Simulation summary

We ran CHGNet 0.3.0 (machine-learned potential) on Mn4FeRu3Ni4Ga4 (#215) and found that its V/N is 13 A^3/atom.

We ran rev-vdW-DF2 on WNb3S7Te (#6) and found that its V/N is 20 A^3/atom.

When Pb3Ni2S5 (#65) is calculated with r²SCAN+rVV10, the V/N is 21 A^3/atom.

We ran rev-vdW-DF2 on GeIn4STe6 (#164) (biaxially strained by -2% in the (0001) plane) and found that its V/N is 29 A^3/atom.

When Al2Ti2O7 (C2/m) is calculated with DFT-HSE06, the V/N is 11 A^3/atom.

We ran DFT-PBEsol on Ge4Sn3Se2Te5 (#160) and found that its V/N is 27 A^3/atom.

When FeCu2Al4 (#139) is calculated with DFT-r2SCAN, the V/N is 14 A^3/atom.

We ran DFT-PBEsol on Sc5Co4In (#123) and found that its V/N is 16 A^3/atom.

When YSc4InN6 (#156) is calculated with TPSSh, the V/N is 12 A^3/atom.

When CrMo2Si2C5 (#156) is calculated with DFT-r2SCAN, the V/N is 11 A^3/atom.

We ran DFT-r2SCAN on KLaFeCl6 (#149) and found that its V/N is 31 A^3/atom.

We ran DFT-PBEsol on B7N3P3As (#44) (8 GPa) and found that its V/N is 9 A^3/atom.